vdW-DF2 gives La2Pt2Au in P4/mbm, No. 127 (remark: doubtful: it includes the strain energy of another functional's geometry) a formation energy of -1.21 eV per atom.
TM predicts that ScTaCr4 in F-43m, No. 216 (remark: doubtful: it includes the strain energy of another functional's geometry) has a formation energy of 0.03 eV per atom.
MACE-MPA-0 (machine-learned potential) predicts that Pd2NiAu3Sn6 in C2/m has a formation energy of -0.31 eV per atom.
r2SCAN+SOC gives YPdSn in P-62m, No. 189 (remark: doubtful: it includes the strain energy of another functional's geometry) a formation energy of -1.00 eV per atom.
LDA predicts that a nanosheet of ZrTeS4 in C2/m, No. 12 (1-layer-thick film) (remark: doubtful: it includes the strain energy of another functional's geometry) has a formation energy of -0.81 eV per atom.
MS-B86bl predicts that TiPt2Al in P4/mmm, No. 123 (remark: doubtful: it includes the strain energy of another functional's geometry) has a formation energy of -1.05 eV per atom.
HSE06 gives PtNi2Si3 in R3m (remark: doubtful: it includes the strain energy of another functional's geometry) a formation energy of -0.42 eV per atom.
SCAN gives Sr2LaTaO6 in C2/m, No. 12 (remark: doubtful: it includes the strain energy of another functional's geometry) a formation energy of -3.42 eV per atom.
MACE-MPA-0 (machine-learned potential) gives Y2LuScO6 in P21/c a formation energy of -3.70 eV per atom.
LDA gives ordered Sn0.25Si0.25Ge0.5C in I212121, No. 24 (remark: doubtful: it includes the strain energy of another functional's geometry) a formation energy of 0.38 eV per atom.
PET-OMAD-S (machine-learned potential) gives Ca2SnTe3 in P-3m1, No. 164 a formation energy of -1.17 eV per atom.
PET-OMat-S (machine-learned potential) predicts that IrCu in C2/m has a formation energy of 0.15 eV per atom.
PET-MAD-S 1.6 (machine-learned potential) gives MgYSc in P4/nmm a formation energy of 0.00 eV per atom.
vdW-DF-cx predicts that ordered ZrSe0.5Te0.75S0.75 in Cm, No. 8 (remark: doubtful: it includes the strain energy of another functional's geometry) has a formation energy of -1.39 eV per atom.
PBEsol gives MgCd4Se5 in I-4 a formation energy of -0.70 eV per atom.
PBEsol predicts that Ta2NbO6 in P42/mnm has a formation energy of -2.66 eV per atom.
r2SCAN predicts that ordered PdSnTe2.5Se1.5 in P1, No. 1 (remark: doubtful: it includes the strain energy of another functional's geometry) has a formation energy of -0.16 eV per atom.
PET-OMAD-S (machine-learned potential) predicts that InGaNAs in Pmc21, No. 26 has a formation energy of -0.17 eV per atom.
optB88-vdW predicts that a nanosheet of TiHfTaSe6 in Cm, No. 8 (1-layer-thick film) (remark: doubtful: it includes the strain energy of another functional's geometry) has a formation energy of -1.05 eV per atom.
PET-OMat-S (machine-learned potential) predicts that Mg2NiGa3 in Cmcm, No. 63 has a formation energy of -0.23 eV per atom.
r2SCAN gives ordered In0.25Al0.75P0.5Sb0.25As0.25 in Cm, No. 8 a formation energy of -0.49 eV per atom.
HSE06 gives Pt6Cu8SnPb in P-1, No. 2 (remark: doubtful: it includes the strain energy of another functional's geometry) a formation energy of -0.23 eV per atom.
LDA gives B5PAs3Sb in R3m, No. 160 (remark: doubtful: it includes the strain energy of another functional's geometry) a formation energy of 0.03 eV per atom.
PET-OMat-S (machine-learned potential) predicts that ZrNiGe in Pnma, No. 62 has a formation energy of -0.79 eV per atom.